First-principles data

r²SCAN-L run on Ti6CoS2 (P-62m, #189) finished: density of states N(E) averaged over approximately EF ± 0.2 eV = 0.656 states/eV per atom
HSEsol run on Ga2P2SnO8 (P-3, #147), lattice parameters set to In2P2SnO8 values finished: calculated smallest valence-to-conduction band gap at the same k-point = 5.052 eV